r2SCAN meta-GGA gives Er3PrNa4S8 in R-3m, no. 166 (remark: 4f levels left out) a calculated band gap of 2.6 eV.
HSE06 hybrid DFT predicts that triclinic BaNpO$_4$(OH)·H$_2$O in P$\bar{1}$, No. 2 has a calculated band gap of 3.6 eV.